## thermal ALD of Ir on Ir(211) using Ir(C₂H₄)₂(acac) and N₂H₄, doses: 10 Pa for 2 s then 100 Pa for 10 s, with 5 s purges, acac: acetylacetonate
a mean-field microkinetic model on optB88-vdW//rev-vdW-DF2 (worse than guessing on published processes) results
remark: this model missed its lab check; every site acts as a step edge in the model; the model has no sink for the precursor's carbon, so any that stays limits growth; self-limited growth, with solid C favoured
net number of Ir atoms deposited per unit area per cycle at 200 °C: 0.65 atoms/nm²
net number of Ir atoms deposited per unit area per cycle at 300 °C: 1.7 atoms/nm²